DFT results

Within MACE-MPA-0 (machine-learned potential), tetragonal AgCa2AlTe4 (I-42m, no. 121) is found to have a Hill shear modulus of 6.86 GPa, a VRH Young's modulus of 19.23 GPa, an elastic stiffness c11 of 43.89 GPa, an elastic stiffness c12 of 29.59 GPa, an elastic stiffness c13 of 29.18 GPa and an elastic stiffness c33 of 32.72 GPa. cubic NbCoCu4 (F-43m, no. 216) was studied in r²SCAN (remark: doubtful: a missing or small moment may come from starting with too little spin, or none), where its volume per atom equals 12.3 A^3/atom. 1T-Lu2CCl2 was studied in LDA, where its bulk modulus B equals 48 GPa. Within r²SCAN+rVV10, monoclinic CF4 (C2/c, no. 15) (remark: doubtful) is found to have a hole effective mass (harmonic mean over directions) of 8.376 m0. CuCd2GaSe4 (Pmn21) was studied in GW (G₀W₀@r²SCAN), where its theoretical lowest direct band-gap energy E_dir equals 0.946 eV and its median energy of optical transitions equals 5.338 eV. Within r²SCAN, CrFe2Ni5 (I4/mmm) (remark: doubtful: it relaxed to a cell whose proportions differ from the given one's by over 8%) is found to have a magnetization M of 1.66 μ_B/atom. monoclinic Cs2Hg2Te3 (C2/m, no. 12) was studied in PET-OMAD-S (machine-learned potential) (remark: doubtful: it relaxed to a cell whose proportions differ from the given one's by over 8%), where its formation energy per atom equals -0.57 eV atom⁻¹. Within HSE06, cubic Ru3Ga (Pm-3m, no. 221) is found to have a density of states within about 0.2 eV of the Fermi energy of 0.656 states/eV per atom and an average v_F of 5.886 10⁵ m/s. oxammite (C2H10N2O5) (at p = 4 GPa) was studied in rVV10, where its m_e* equals 1.60 m0. Ba2FeCu3Ga10 (Cm) (at 2.5 GPa) was studied in PET-OMAD-S (machine-learned potential), where its volume per atom equals 17.5 A^3/atom. Within rev-vdW-DF2, monoclinic ordered PtSSe0.5Te0.5 (P2_1/m, no. 11) is found to have a density of states within about 0.4 eV of the Fermi energy of 0.284 states/eV per atom. Within PET-OMat-S (machine-learned potential), trigonal Lu2S2Te (P-3m1, no. 164) is found to have a Hill shear modulus of 21.89 GPa, a VRH Young's modulus of 59.20 GPa, an elastic stiffness c11 of 93.21 GPa, an elastic stiffness c12 of 58.68 GPa, an elastic stiffness c13 of 51.91 GPa and an elastic stiffness c33 of 89.50 GPa. Within HSE06, hexagonal K2AgAuTe2 (P-6m2, no. 187) (remark: without LO-TO splitting) is found to have a highest optical phonon frequency at Γ of 146 cm^-1. chalcopyrite AgGaTe2 ([110] axis strained uniaxially by +1%) was studied in GGA-PBEsol (remark: doubtful: the gap is so narrow that the bands may be inverted), where its hole effective mass (harmonic mean over directions) equals 0.076 m0. Within LDA, hexagonal Nb3Se2Te4 (P-6m2, no. 187) is found to have a density of states within about 0.2 eV of the Fermi energy of 1.095 states/eV per atom. Within r²SCAN+rVV10, TaW6Ru (P4/mmm) is found to have a density of states within about 0.2 eV of the Fermi energy of 0.654 states/eV per atom. Ga2GeTe (Fdd2) (I-42d order) was studied in MACE-MPA-0 (machine-learned potential), where its volume per atom equals 27.3 A^3/atom. Within GGA-PBEsol, Ta2AlC MAX phase (at p = 10 GPa) is found to have a density of states within about 0.2 eV of the Fermi energy of 0.318 states/eV per atom. Ca2IrNi3P4 (P-4m2) (at 8 GPa) was studied in r²SCAN, where its lattice parameter a equals 3.890 Å, its c equals 9.223 Å, its D_calc equals 6.811 g/cm³, its average nearest-neighbor distance equals 2.388 Å, its min. P–1NN distance equals 2.213 Å and its longest P–neighbour distance in the first coordination sphere equals 2.344 Å. monoclinic MnVSe3 (P2_1/m, no. 11) (biaxially strained by +2.25% in the (001) plane, cell otherwise fixed) was studied in LDA, where its magnetization M equals 0.00 μ_B/atom. RuCo5Cu2 (Immm) was studied in LDA (VWN), where its density of states within about 0.2 eV of the Fermi energy equals 1.398 states/eV per atom, its spin polarization near E_F equals -43.94 % and its largest local spin magnetic moment μ_spin equals 1.477 Bohr magnetons. Within M06-SX, hexagonal CoAl6Ge2 (P-6, no. 174) is found to have a density of states within about 0.2 eV of the Fermi energy of 0.184 states/eV per atom. Within HSE06, hexagonal La2O3 (P-3m1, no. 164) (shear strain of +1.2% between the [0001] and [1-100] directions) (remark: doubtful) is found to have a hole effective mass (harmonic mean over directions) of 1.580 m0. rhombohedral ordered Hg0.5Zn0.5S0.5Te0.5 (R3m, no. 160) was studied in vdW-DF2, where its theoretical energy band gap equals 0.00 eV. trigonal ordered ZrS0.2Se1.8 (P3m1, no. 156) ((0001) in-plane biaxial strain of -2%) was studied in r²SCAN+D3(BJ), where its strain energy E_s equals 9.339 meV atom⁻¹ and its mean biaxial stress (tension positive) equals -3.066 GPa. CoPtGeSi (Pmc21) was studied in PET-OMat-S (machine-learned potential), where its bulk modulus B equals 167 GPa. tetragonal HfPtCuIn (P4_222, no. 93) was studied in GGA-PBEsol, where its volume per atom equals 17.2 A^3/atom. orthorhombic AlBiTe (Pnma, no. 62) was studied in evGW0@PBEsol, where its theoretical energy band gap equals 1.49 eV. triclinic ReTe2Cl12 (P-1, no. 2) (+2.4% axial strain along [001] at fixed cross-section) was studied in B1WC, where its theoretical energy band gap equals 2.10 eV. Within r²SCAN, monoclinic Li4CdN2 (C2/m, no. 12) is found to have an optical absorption threshold at 10 per micron of 2.232 eV, a spectral reflectance at 589 nm of 28.49 %, a refractive index at a wavelength of 589 nm of 3.266, a refractive index at a wavelength of 193 nm of 1.390 and a 193 nm extinction coefficient of 1.111. Within rVV10, C4H4TlI3N2 (P-1) (+1.5% uniaxial strain along [010]) (remark: doubtful) is found to have a m_e* of 1.57 m0. Within PET-OMat-S (machine-learned potential), cubic MgTiIrAl (F-43m, no. 216) is found to have a formation energy per atom of -0.65 eV atom⁻¹.